| Crystal | System | Functional | Remark | ⁷¹Ga quadrupolar coupling constant C_Q [MHz] |
|---|---|---|---|---|
| amorphous phase of InGaZnO4 (270 K/ps quench) | Ga atom (bonded to 4 O at 1.81 to 1.88 Å), defect-free, quenched sample 6 | HSE06 on r2SCAN geometries | such values missed their lab check; a learned potential made the glass | 15.0 |